DFT results

## low-density amorphous InGaZnO4 (4.75 g/cm³), O atom (bonded to 2 Ga and 1 Zn at 1.85 to 1.93 Å), sample 1, generated by quenching, no defect introduced
LAK on r²SCAN geometries results
remark: such values missed their lab check; a learned potential made the glass
NQCC C_Q for ¹⁷O: 4.26 MHz